{"formula": "pristine Mo(110) surface", "case": "reaction WF6 → WF5* + F* (dissociative adsorption), in-plane supercell area 1.12 nm²", "xc": "rev-vdW-DF2//r2SCAN+rVV10", "remark": "not checked against measurements", "reaction energy relative to the separated reactants, product at the best site found [eV]": -3.15}
{"formula": "clean ruthenium (0001) surface", "case": "reaction [C4H9S]* + AlMe2(OiPr) → Me* + [C4H9S]AlMe(OiPr)* (AlMe2(OiPr) = isopropoxodimethylaluminium) at a full inhibitor layer of butanethiol (bound by BuSH → C4H9S* + ½ H2; 5.7 per nm²), less one molecule per cell,, in-plane cell area 1.57 nm²", "xc": "r2SCAN+rVV10", "remark": "not checked against measurements", "reaction energy with the products still adsorbed, referenced to the separated reactants [eV]": -1.31}